Computed values

Calculations on YCu3Al4O12 (Im-3) with r²SCAN yield a density of 5.36 g/cc, a decomposition energy ΔE_d (compound minus competing phases) of 2 meV/atom and a cohesion energy of 5.61 eV atom⁻¹.

Calculations on Eu3SnI8 (R-3m) with r2SCAN+rVV10 yield a density of 5.14 g/cc, a decomposition energy ΔE_d (compound minus competing phases) of 10 meV/atom and a cohesion energy of 3.37 eV atom⁻¹.

With r²SCAN, we obtain for KNbV2O8 (#148) (spin polarisation off) a density of 3.36 g/cc and a cohesion energy of 5.91 eV atom⁻¹.

With r²SCAN, we obtain for Zr2Al (I4/mmm) a density of 5.51 g/cc, a decomposition energy ΔE_d (compound minus competing phases) of 112 meV/atom, a cohesion energy of 5.28 eV atom⁻¹ and a D(E_F) of 0.49 per eV per atom. In the lab, Zr2Al (phase not stated) shows a density of 5.654 g/cm³ (X-ray density).

Calculations on Mn2CoZnC (#123) with r²SCAN yield a density of 6.93 g/cc, a cohesion energy of 4.11 eV atom⁻¹ and a D(E_F) of 0.57 per eV per atom.

With r2SCAN+rVV10, we obtain for Rb2UBr6 (C2/m) a density of 4.60 g/cc, a decomposition energy ΔE_d (compound minus competing phases) of -47 meV/atom and a cohesion energy of 3.69 eV atom⁻¹.

With r2SCAN+rVV10, we obtain for Be2As2O7 (#8) a density of 3.94 g/cc, a decomposition energy ΔE_d (compound minus competing phases) of 139 meV/atom and a cohesion energy of 4.88 eV atom⁻¹.

Calculations on Pd2HgSb2 (#59) with r2SCAN+rVV10 yield a density of 10.17 g/cc, a decomposition energy ΔE_d (compound minus competing phases) of 32 meV/atom, a cohesion energy of 3.36 eV atom⁻¹ and a D(E_F) of 0.38 per eV per atom.

Calculations on AgScSe2 (#166) with r²SCAN yield a density of 4.89 g/cc, a decomposition energy ΔE_d (compound minus competing phases) of 57 meV/atom and a cohesion energy of 4.21 eV atom⁻¹. When AgScSe2 (orthorhombic, AgErSe2 type, P212121) is measured, the density is 5.33 g/cm³ (X-ray density).

With r2SCAN+rVV10, we obtain for rock salt TlBr a density of 6.56 g/cc, a decomposition energy ΔE_d (compound minus competing phases) of 33 meV/atom and a cohesion energy of 2.84 eV atom⁻¹. Experiment gives TlBr (Pm-3m) a cohesive energy of 111.5 kcal/mol (experimental atomization energy per formula unit). Experiment gives TlBr (cubic, Pm-3m) a density of 7.4529 g/cm³ (single crystal, 298 K).

Calculations on Na2BeS2 (#72) with r2SCAN+rVV10 yield a density of 2.19 g/cc, a decomposition energy ΔE_d (compound minus competing phases) of -24 meV/atom and a cohesion energy of 3.75 eV atom⁻¹.

With r²SCAN, we obtain for Ti2Cu3Al (#194) (spin polarisation off) a density of 6.28 g/cc, a cohesion energy of 4.31 eV atom⁻¹ and a D(E_F) of 1.12 per eV per atom.

Calculations on RbBaVS4 (#11) with PBE yield a density of 3.08 g/cc and a cohesion energy of 4.31 eV atom⁻¹.

Calculations on NaNiInF6 (P321) with r2SCAN+U yield a density of 4.51 g/cc and a decomposition energy ΔE_d (compound minus competing phases) of 26 meV/atom.

Calculations on AgInGeS4 (#82) with r2SCAN+rVV10 yield a density of 4.40 g/cc, a decomposition energy ΔE_d (compound minus competing phases) of -5 meV/atom and a cohesion energy of 3.67 eV atom⁻¹.

Calculations on CsAgFeF6 (#129) with r2SCAN+U yield a density of 4.35 g/cc and a decomposition energy ΔE_d (compound minus competing phases) of 59 meV/atom.